ordered ZrSi0.5Ge1.5 (Cm, no. 8) by PW91 → enthalpy of formation -0.6 eV per atom
ordered In0.25Ga0.75Te (I-42m, no. 121) by PBEsol → enthalpy of formation -0.2 eV per atom
InGa6As2Sb5 (R3m, no. 160) by PET-MAD-S 1.6 (machine-learned potential) → enthalpy of formation -0.3 eV per atom
ordered Sb2S1.5TeSe0.5 (Pm, no. 6) by MACE-MPA-0+D3(BJ) (machine-learned potential) → enthalpy of formation -0.2 eV per atom